We ran rev-vdW-DF2 on an interstitial N atom beneath the NiAl(100) surface with Al termination (least tightly bound of 3 adsorbed N per cell (4.5 per nm²), incorporated at its most favorable site up to 2.15 Å into the slab, with the others kept on the surface) (remark: this method missed its lab check on pure metals) and found that its energy relative to the adsorbed state N* is 1.69 eV. We ran rev-vdW-DF2 on subsurface interstitial N in the ferromagnetic Co(0001) slab (least tightly bound of 2 adsorbed N per cell (4.2 per nm²), incorporated at its most favorable site up to 2.15 Å into the slab, with the others kept on the surface) (remark: this method missed its lab check on pure metals) and found that its energy relative to the adsorbed state N* is 0.85 eV. We ran r2SCAN+rVV10 on rescaled rev-vdW-DF2 geometries on subsurface interstitial N under the Al/Ru-terminated RuAl(110) surface (the most weakly bound atom of an adsorbed layer of 5.3 N atoms/nm² (4 per cell), with the others left on the surface, most stable site 2.15 to 4.3 Å deep) (remark: the same calculation in rev-vdW-DF2 missed its lab check on pure metals; the slab may have a lower magnetic state) and found that its energy relative to the adsorbed state N* is 0.85 eV.